DFT results

According to r²SCAN+rVV10 with HSE06 band edges, hexagonal CuAlO2 (10-10) with a hexagonal Hf2S (0001) overlayer (remark: this method failed a lab check: a barrier's change between two metals on one substrate) has an electron injection barrier of 1.22 eV and a hole injection barrier of 2.28 eV.
According to r²SCAN+rVV10 with HSE06 band edges, cubic MgAl2O4 (100) with a cubic LaS (100) overlayer (remark: this method failed a lab check: a barrier's change between two metals on one substrate) has an electron injection barrier of 2.13 eV and a hole injection barrier of 5.14 eV.
According to r²SCAN with HSE06 band edges, SiGe (110) contacted by Mg2Cu (remark: this method failed its lab check) has an electron injection barrier of 0.67 eV and a hole injection barrier of 0.36 eV.
At the r²SCAN+rVV10 with HSE06 band edges level, tetragonal CuAlS2 (103) with a hexagonal ZrNi3 (0001) overlayer (remark: this method failed a lab check: a barrier's change between two metals on one substrate) shows an electron injection barrier of 1.66 eV and a hole injection barrier of 1.48 eV.